gaseous Cu(NH2)(acac), name: (acetylacetonato)(amido)copper by ωB97X-D3(BJ) -> Cu-N internuclear distance 1.794 Å, center-to-ligand Cu-O separation 1.919 Å, N-Cu-O bond angle (min.) 132 °, maximum N–Cu–O valence angle 133 °, angle subtended at Cu by two O atoms 95 °